Computed values

Sr3Au2In3 (space group Cmcm, no. 63) was studied in r2SCAN, where its imaginary part of the dielectric constant due to interband transitions at 3 eV equals 8.4 and its imaginary part of the dielectric constant due to interband transitions at 5 eV equals 4.9.

Within r2SCAN, Ba2NiPtN (space group P4/mmm, no. 123) is found to have an imaginary part of the dielectric constant due to interband transitions at 0.5 eV of 15, an imaginary part of the dielectric constant due to interband transitions at 0.75 eV of 8.7, an imaginary part of the dielectric constant due to interband transitions at 1 eV of 15, an imaginary part of the dielectric constant due to interband transitions at 1.25 eV of 13, an imaginary part of the dielectric constant due to interband transitions at 1.5 eV of 10 and an imaginary part of the dielectric constant due to interband transitions at 2 eV of 8.7.

LaRh3 (space group R-3m) was studied in r2SCAN, where its imaginary part of the dielectric constant due to interband transitions at 0.5 eV equals 83, its imaginary part of the dielectric constant due to interband transitions at 0.75 eV equals 59, its imaginary part of the dielectric constant due to interband transitions at 1 eV equals 49, its imaginary part of the dielectric constant due to interband transitions at 1.25 eV equals 47, its imaginary part of the dielectric constant due to interband transitions at 1.5 eV equals 44 and its imaginary part of the dielectric constant due to interband transitions at 2 eV equals 29.

Within r2SCAN, MgAg8Ga4 (space group C2/m, no. 12) is found to have an imaginary part of the dielectric constant due to interband transitions at 3 eV of 9.2 and an imaginary part of the dielectric constant due to interband transitions at 5 eV of 3.5.